Compound & Space group & Case & Functional & Calculated smallest direct gap [eV] \\
\hline
Y$_2$TeH$_4$ & #166 & - & HSE & 2.155 \\
indium tantalate & #65 & - & HSE & 4.104 \\
1T-SnSSe & - & - & r2SCAN+D3(BJ) & 1.764 \\
LiAu2SbS4 & I-4 & on the lattice of LiAg2SbS4 & HSE12s & 1.023 \\